Crystal	System	Theory	Remark	Result
InGaZnO$_4$ (amorphous, low density, 5.53 g/cm³)	O atom (bonded to 2 In and 1 Ga; to 1 In, 1 Ga and 1 Zn without the defect; 2.53 Å from the defect) at an O vacancy holding one H (charge +1; as H on metal; the missing O was bonded to 2 In and 1 Zn; nearest metals In at 1.9 Å, In at 2.0 Å, In at 3.2 Å, Zn at 3.4 Å and In at 3.4 Å)	LAK on r2SCAN geometries	such values missed their lab check; a learned potential made the glass; includes a lasting rearrangement of the glass	quadrupole coupling C_Q of ¹⁷O 5.29 MHz
a-In–Ga–Zn–O with cation ratio In:Ga:Zn = 4:2:3	O atom (bonded to 2 In, 1 Ga and 1 Zn; 2.95 Å from the defect) at an O vacancy holding one H (charge +1; as H on metal; the missing O was bonded to 2 In and 2 Zn; nearest metals Zn at 1.8 Å, Zn at 1.9 Å, In at 2.0 Å, In at 2.6 Å and In at 3.7 Å)	LAK on r2SCAN geometries	such values missed their lab check; a learned potential made the glass	quadrupole coupling C_Q of ¹⁷O -2.37 MHz
amorphous In-Ga-Zn oxide (In:Ga:Zn = 1:1:2)	O atom (bonded to 2 Ga and 1 Zn at 1.79 to 2.11 Å), defect-free, quenched sample 6	LAK on r2SCAN geometries	such values missed their lab check; a learned potential made the glass	quadrupole coupling C_Q of ¹⁷O -5.83 MHz
amorphous In-Zn oxide (In:Zn = 1:1)	O atom (bonded to 2 In and 2 Zn at 1.96 to 2.25 Å), defect-free, quenched sample 3	LAK on r2SCAN geometries	such values missed their lab check; a learned potential made the glass	quadrupole coupling C_Q of ¹⁷O 3.55 MHz
a-In–Ga–Zn–O with cation ratio In:Ga:Zn = 3:1:1	O atom (bonded to 3 In and 1 Ga; 2.93 Å from the defect) at an O vacancy (charge 0; the missing O was bonded to 2 In and 1 Ga; nearest metals Ga at 1.6 Å, In at 1.9 Å, In at 2.6 Å, In at 3.5 Å and In at 3.7 Å)	LAK on r2SCAN geometries	such values missed their lab check; a learned potential made the glass; it may ionize in a larger cell	quadrupole coupling C_Q of ¹⁷O -2.28 MHz
amorphous In-Ga-Zn oxide (In:Ga:Zn = 1:3:2)	O atom (bonded to 2 Ga and 1 Zn at 1.80 to 2.18 Å), defect-free, quenched sample 4	LAK on r2SCAN geometries	such values missed their lab check; a learned potential made the glass	quadrupole coupling C_Q of ¹⁷O 3.26 MHz
a-In–Ga–Zn–O with cation ratio In:Ga:Zn = 2:3:1	O atom (bonded to 1 In, 1 Ga and 2 Zn; 3.90 Å from the defect) at an O vacancy holding two H (charge +2; as one H on metal and a hydroxyl; the missing O was bonded to 1 In and 2 Ga; nearest metals Ga at 2.0 Å, In at 2.0 Å, Ga at 2.5 Å, Zn at 3.5 Å and Ga at 3.5 Å)	LAK on r2SCAN geometries	such values missed their lab check; a learned potential made the glass	quadrupole coupling C_Q of ¹⁷O 2.63 MHz
a-In–Ga–Zn–O with cation ratio In:Ga:Zn = 3:1:2	O atom (bonded to 3 In and 1 Zn; 3.17 Å from the defect) at an O vacancy holding one H (charge -1; as H on metal; the missing O was bonded to 3 In; nearest metals In at 1.5 Å, In at 2.2 Å, Ga at 2.5 Å, In at 2.7 Å and In at 3.5 Å)	r2SCAN	such values missed their lab check; a learned potential made the glass; it may ionize in a larger cell; metals trap two of the electrons, and in HSE06 such forms are almost never as stable as charge +1; includes a lasting rearrangement of the glass	quadrupole coupling C_Q of ¹⁷O -1.83 MHz; field-gradient asymmetry η 0.48
a-In–Ga–Zn–O with cation ratio In:Ga:Zn = 2:2:1	O atom (bonded to 4 In; 2.94 Å from the defect) at interstitial H (charge +1; as a hydroxyl; nearest metals In at 2.6 Å, Ga at 2.6 Å, In at 2.7 Å, Ga at 2.7 Å and Ga at 3.0 Å)	r2SCAN	such values missed their lab check; a learned potential made the glass	quadrupole coupling C_Q of ¹⁷O 3.15 MHz; field-gradient asymmetry η 0.86
a-In–Ga–Zn–O with cation ratio In:Ga:Zn = 4:1:1	O atom (bonded to 2 In, 1 Ga and 1 Zn; 3.56 Å from the defect) at interstitial H (charge +1; as a hydroxyl; nearest metals Zn at 2.3 Å, In at 2.6 Å, Ga at 2.7 Å, In at 2.7 Å and In at 2.9 Å)	LAK on r2SCAN geometries	such values missed their lab check; a learned potential made the glass; includes a lasting rearrangement of the glass	quadrupole coupling C_Q of ¹⁷O 3.25 MHz
a-InGaO (In:Ga = 1:1)	O atom (bonded to 2 In and 1 Ga; to 3 In and 1 Ga without the defect; 3.11 Å from the defect) at an O vacancy (charge +2; the missing O was bonded to 1 In and 3 Ga; nearest metals In at 2.0 Å, Ga at 2.3 Å, Ga at 2.5 Å, Ga at 2.6 Å and Ga at 2.9 Å)	LAK on r2SCAN geometries	such values missed their lab check; a learned potential made the glass	quadrupole coupling C_Q of ¹⁷O 4.13 MHz
a-In–Ga–Zn–O with cation ratio In:Ga:Zn = 2:1:2	O atom (bonded to 2 Ga and 1 Zn; 2.86 Å from the defect) at an O vacancy holding one H (charge -1; as H on metal; the missing O was bonded to 1 In, 1 Ga and 2 Zn; nearest metals Ga at 1.5 Å, In at 1.9 Å, Zn at 2.2 Å, In at 3.0 Å and In at 3.6 Å)	r2SCAN	such values missed their lab check; a learned potential made the glass; metals trap two of the electrons, and in HSE06 such forms are almost never as stable as charge +1	quadrupole coupling C_Q of ¹⁷O 5.35 MHz; field-gradient asymmetry η 0.36